## rhombohedral BaSrPbV2O8 (space group R3m, rhombohedral)
WC results
remark: doubtful: it includes the strain energy of another functional's geometry
energy of formation: -2.5 eV/atom

## tetragonal Ag4Cu (space group P4/mmm, tetragonal)
r²SCAN+rVV10 results
energy of formation: 0.1 eV/atom